formula	system	method	remark	ΔBE(Ta 4f7/2) vs. the substrate peak [eV]	initial-state part of BE(Ta 4f7/2) − BE(substrate Ta 4f7/2) [eV]	final-state contribution to the Ta 4f7/2 core-level shift relative to the substrate peak [eV]
distorted form of the adsorbate-free c-TaN(100) surface	surface Ta atom (bonded to 5 N, and to O of the adsorbate; 0.5 Å below the adsorbate-free surface's top heavy atom; one of 2 alike) beside intact adsorbed O2, adsorbed at an areal density of 0.65/nm²	r2SCAN ΔSCF on r2SCAN+rVV10 geometries	its lab check passed, but had no case like this; the thin slab distorts; the surface is metastable, as it has a lower form; the slab is probably too thin, so it may be 0.4 eV off; at best metastable, as a reacted form is lower	-0.09	-0.23	0.14